Calculated properties

PBEsol run on β-Si3N4(0001) with 6.0 NH2/nm² and 6.0 NH/nm², band of the scissor of NH2 bonded to two Si (one mode per cell) at the reacting site after the step N-H* + MoF6 → N-MoF5* + HF, in-plane cell area of 1.5 nm² (remark: not checked against measurements; other bonds also changed, which the equation doesn't show; the product may have lower forms) finished: infrared intensity (per cell, field normal to the surface) = 10 km/mol
rev-vdW-DF2 run on amorphous InGaZnO4 surface carrying 6.9 × 10¹⁴ OH/cm², band of the Si-H stretch of SiH2 bonded to N and O (the higher in wavenumber of 2 such; one mode per cell) at the reacting site before the step O-H* + O-SiH2(NEt2)* → (O)2SiH2* + HNEt2 (earlier: SiH2(NEt2)2 binds at O-H and loses NEt2 as HNEt2), in-plane cell area of 1.2 nm² (remark: not checked against measurements; one small patch, and a learned potential made the glass) finished: infrared intensity (per cell, field normal to the surface) = 0.9 km/mol
r2SCAN+rVV10 run on fluorinated α-Al2O3(0001), with 15.3 bridging F per nm², band of the antisymmetric Al-F stretch of F bonded to two Al (mixed with the Al-F stretch of F bonded to two Al; the higher in wavenumber of 2 such; 2 modes per cell), in-plane cell area of 1.4 nm² (remark: not checked against measurements) finished: infrared intensity (per cell, field normal to the surface) = 65 km/mol
PBEsol run on α-cristobalite SiO2(101) surface with 4.9 single silanol groups per nm², band of the Si-O stretch of OH bonded to Si (mixed with the bend of OH bonded to Si; motion of the slab's own bonds; 6 modes per cell) at the reacting site before the step O-H* + SiMe2(NMe2)2 → O-SiMe2(NMe2)* + HNMe2, in-plane cell area of 1.6 nm² (remark: not checked against measurements) finished: infrared intensity (per cell, field normal to the surface) = 380 km/mol
PBEsol run on bare monoclinic HfO2(-111), band of the antisymmetric Hf-O stretch of O bonded to three Hf (mixed with the antisymmetric Hf-O stretch of O bonded to two Hf; skeletal bend at Hf bonded to seven O; one mode per cell) at the reacting site after the step HfCl3* → HfCl2* + Cl* (earlier: HfCl4 dissociates at its bond to Cl), 1.3 nm² cell (remark: not checked against measurements; the product may have lower forms; less sure, as it couples to atoms that were held; rough, from few k-points) finished: infrared intensity (per cell, summed over both in-plane directions) = 850 km/mol
PBEsol run on clean 2×1-reconstructed Si(001) surface, band of the Ge-H stretch of GeH2 bonded to Ge (one mode per cell) at the reacting site after the step Ge2H6(g) → Ge2H5* + H* (at the two atoms of one dimer (bare Ge and bare Ge)), in-plane cell area of 2.4 nm² (remark: not checked against measurements; the product may have lower forms; rough, from few k-points) finished: infrared intensity (per cell, summed over both in-plane directions) = 84 km/mol
r2SCAN+rVV10 run on bare (010)-oriented β-Ga2O3 surface, band of the antisymmetric N-C stretch of CH3 bonded to N (mixed with the skeletal bend at Ga bonded to N and three O; one mode per cell) at the reacting site after the step SiMe3(NMe2) → SiMe3* + NMe2*, in-plane cell area of 1.4 nm² (remark: not checked against measurements; the product may have lower forms) finished: infrared intensity (per cell, field normal to the surface) = 0.1 km/mol
rev-vdW-DF2 run on pristine Ru(0001) slab, band of the rock of CH3 bonded to three Ru (the higher in wavenumber of 2 such; one mode per cell) at the reacting site before the step Me* + H* → CH4 (earlier: CH4 dissociates at a bond to H), in-plane cell area of 1.0 nm² (remark: not checked against measurements) finished: infrared intensity (per cell, field normal to the surface) = 0.0 km/mol